At the r2SCAN+rVV10 level, BaPr$_{2}$Sc$_{2}$O$_{7}$ [P4$_{2}$/mnm] shows a splitting between the lowest and next conduction bands at the conduction band minimum of 0.03 eV, a minimum splitting between the top two valence bands near the VBM of 0.00 eV, a lowest hole effective mass in any crystal direction of 6.79 m_0, a largest principal effective mass of holes of 8.32 m_0, a magnitude of the exchange splitting of the valence band edge of 0.00 eV and a vertical energy spacing from the valence band edge to the next band below of 0.16 eV.
According to HSE06, Mg3Ga4Al2Te12 [C2] has a computed minimum direct band gap of 2.50 eV and a computed band gap including spin-orbit coupling of 2.14 eV.